{"formula": "amorphous InGaZnO_x (In/Ga/Zn molar ratio 4/2/3)", "case": "O atom (neighbours Zn at 2.04 Å (which has 4 O), In at 2.16 Å (5 O), In at 2.25 Å (5 O), In at 2.27 Å (6 O); 2.88 Å from the defect) at an O vacancy (charge 0; the missing O was bonded to 2 In and 2 Ga; nearest metals Ga at 1.5 Å, Ga at 1.9 Å, In at 2.4 Å, In at 2.5 Å and Zn at 3.5 Å)", "xc": "r²SCAN", "remark": "such values missed their lab check; a learned potential made the glass; it may ionize in a larger cell", "¹⁷O quadrupolar coupling constant C_Q [MHz]": -2.03, "quadrupole asymmetry parameter η": 0.43}